Mn2La3Sb3O14 in R-3m, #166, germanium substituting for antimony, substitution level 1/6 by DFT (LDA) -> total magnetic moment per cell 19 Bohr magnetons, maximum local spin moment 4.770 Bohr magnetons
ordered GaP0.125As0.5Sb0.375 in R3m, #160, neutral antimony vacancy (site 2 of 3), supercell of 48 atoms by vdW-DF2 (remark: doubtful) -> total magnetic moment per cell 0.066 Bohr magnetons, maximum local spin moment 0.005 Bohr magnetons
MnAgLi2Cl6 in P1, #1, selenium substituting for chlorine (site 5 of 6), dopant: Se, 5.56% by DFT (r2SCAN) (remark: doubtful) -> total magnetic moment per cell 11 Bohr magnetons, maximum local spin moment 3.920 Bohr magnetons
MoFeLiO4Cl in P21/m, #11, indium substituting for iron, substitution level 1/4 by EV93 -> total magnetic moment per cell 11 Bohr magnetons, maximum local spin moment 3.471 Bohr magnetons
Al2SiS in I-42d, Ni substituting for Al, 1 in 32 by PBEsol+SOC -> total magnetic moment per cell 0.993 Bohr magnetons, maximum local spin moment 0.491 Bohr magnetons, maximum absolute local orbital moment 0.057 Bohr magnetons
B1 BaO, silicon substituting for oxygen, dopant: Si, 3.7% by DFT-PBEsol -> total magnetic moment per cell 2 Bohr magnetons, maximum local spin moment 0.987 Bohr magnetons
ordered Mg0.5Zn0.5Co2S4 in F-43m, #216, neutral interstitial copper, supercell of 28 atoms by DFT (r2SCAN) (remark: doubtful) -> total magnetic moment per cell 0.444 Bohr magnetons, maximum local spin moment 0.270 Bohr magnetons
ordered In0.5Ga0.5MnO3 in R3, #146, neutral antisite indium on the manganese sublattice (site 1 of 2), supercell of 40 atoms by DFT (r2SCAN) -> total magnetic moment per cell 28 Bohr magnetons, maximum local spin moment 4.061 Bohr magnetons
Ba4HfO6 in R-3c, Sb substituting for Hf, 1 in 4 by r2SCAN+rVV10 -> total magnetic moment per cell 1 Bohr magnetons, maximum local spin moment 0.187 Bohr magnetons
BaH2SiP4O14 in P-1, #2, nitrogen substituting for oxygen (site 5 of 7), dopant: N, 3.57% by DFT (r2SCAN) -> total magnetic moment per cell 1 Bohr magnetons
ordered Rb0.5K2.5As in P3m1, #156, neutral potassium vacancy (next to 3 As, 3 K and 3 Rb), supercell of 24 atoms by DFT (r2SCAN) -> total magnetic moment per cell 1 Bohr magnetons, maximum local spin moment 0.234 Bohr magnetons
Li2Ba2SbBi in P-6m2, Ni substituting for Li (next to 3 Bi), 1 in 8 by r2SCAN+rVV10 (remark: doubtful: the run may have ended in a false, metastable or unconverged electronic or spin state) -> total magnetic moment per cell 0.901 Bohr magnetons, maximum local spin moment 0.653 Bohr magnetons
Cu2SiS3 in Cm, #8, chlorine substituting for sulfur (next to 3 Cu and 1 Si), substitution level 1/18 by r2SCAN+rVV10 -> total magnetic moment per cell 1 Bohr magnetons, maximum local spin moment 0.204 Bohr magnetons
Zn2CrAl3O8 in R-3m, neutral Al-on-Zn antisite, 28-atom cell by LDA+U -> total magnetic moment per cell 6.969 Bohr magnetons, maximum local spin moment 3.527 Bohr magnetons
Pb4F7I in Cmcm, neutral Pb vacancy (4-fold site), 24-atom cell by optB88-vdW (remark: doubtful: the moment doesn't fit the electron count, so bands are partly filled on this k-mesh) -> total magnetic moment per cell 1.406 Bohr magnetons, maximum local spin moment 0.540 Bohr magnetons
Sc5Al3N8 in P2/m, Hg substituting for Al (site 1 of 2), 1 in 6 by DFT-PBEsol (remark: doubtful: the moment doesn't fit the electron count, so bands are partly filled on this k-mesh) -> total magnetic moment per cell 0.649 Bohr magnetons, maximum local spin moment 0.097 Bohr magnetons